o-hafnium oxide [Pca2₁, orthorhombic], Ta_Hf–Zr_Hf pair | r²SCAN (remark: some electrons of Ta_Hf–Zr_Hf(-5) may be the host's own; Ta_Hf–Zr_Hf(-5) may not be converged; some electrons of Ta_Hf(-4) may be the host's own) | pair binding energy ((Ta_Hf-Zr_Hf)⁵⁻ from Ta_Hf⁴⁻ + Zr_Hf⁻, energy released on pairing): 0.24 eV